At the r2SCAN meta-GGA level, Rb₂RhF₈ (rubidium rhodium fluoride) [No. 12] shows a nearest neighbours (Rh–F) of 1.83 Å, a nearest neighbours (F–F) of 1.98 Å and a nearest neighbours (Rb–F) of 2.74 Å.
According to r2SCAN+U, SrZnNpO5 [C2/c] has a nearest neighbours (Zn–O) of 1.94 Å, a nearest neighbours (Np–O) of 2.00 Å and a nearest neighbours (Sr–O) of 2.46 Å.